Calculated properties

Within r²SCAN, (100) cleavage through a layer of interstitial O in copper (Cu) (Fm$\bar{3}$m, cubic) (Γ_O = 3.92 nm⁻² (1 per 4 primitive 2D cells), cell charge q = 0, cleaved between atomic planes spaced by 1.79 Å) (remark: not checked against measurements) is found to have a change in the work of rigid separation from the pure host value, per oxygen atom of -1.69 eV, a peak tensile stress in unrelaxed cleavage of 17.1 GPa and a change in peak cohesive stress (σ$_{max}$ − σ$_{max}$,pure)/σ$_{max}$,pure of -27.5 %.

Cleavage along a (100) plane doped with O at N sites in titanium nitride (TiN) (Fm$\bar{3}$m, cubic) (O coverage 2.79 nm⁻², i.e. 1 per 4 surface primitive cells, neutral supercell, 2.12 Å interplanar spacing at the cut, both fracture faces terminated by Ti and N) was studied in RPBE on rescaled r2SCAN geometries (remark: not checked against measurements), where its change in the work of rigid separation from the pure host value, per oxygen atom equals -0.32 eV, its critical stress σ$_{c}$ for rigid cleavage, estimated at the r²SCAN peak-stress opening equals 25.7 GPa and its relative shift of the maximum traction from the pure-crystal value, estimated at the opening of maximum traction in r2SCAN equals -4.7 %.